{"formula": "amorphous HfO2 with 6.7 F per nm²", "case": "reaction MoO2Cl2 → MoO2Cl* + Cl* at a full inhibitor layer of butanethiol (bound by BuSH + F* → C4H9S* + HF; 4.2 per nm²), less one molecule per cell,, 1.19 nm² cell", "xc": "HSE06-D3(BJ)//r2SCAN+rVV10", "remark": "not checked against measurements; one patch of a glass that a learned potential made; other bonds change too; the slab has a lower form", "ΔE, separated reactants → adsorbed products [eV]": -1.11}
{"formula": "a-SiO₂ with a Si-CH₃ coverage of 4.1 nm⁻²", "case": "reaction Mo(PhEt)2 → Mo(PhEt)* + PhEt (Mo(PhEt)2 = bis(ethylbenzene)molybdenum), 1.45 nm² cell", "xc": "HSE06-D3(BJ)//r2SCAN+rVV10", "remark": "not checked against measurements; may include the release of crowding strain; one patch of a glass that a learned potential made; the slab may have a lower form", "ΔE_rxn (separated reactants → separated products) [eV]": 2.16}
{"formula": "clean TiN(100)", "case": "reaction ZrCp(NMe2)3 → Zr(C5H5)(NMe2)2* + NMe2* (ZrCp(NMe2)3 = (cyclopentadienyl)tris(dimethylamido)zirconium), 1.16 nm² cell", "xc": "rev-vdW-DF2//r2SCAN+rVV10", "remark": "not checked against measurements", "ΔE, separated reactants → adsorbed products [eV]": -2.38}